Computed values

Calculations on Br3Cl3Cs2InNa (space group No. 42) with TM (remark: doubtful: the cell and its end members may not have kept one structure) yield a ΔE_mix vs. Fm-3m Cs2NaInCl6 and Fm-3m Cs2NaInBr6 of 5.714 meV per atom.